{"formula": "EuAg2SiSe4", "sg": "I222", "xc": "r²SCAN+rVV10", "calculated band-gap energy [eV]": 0.4}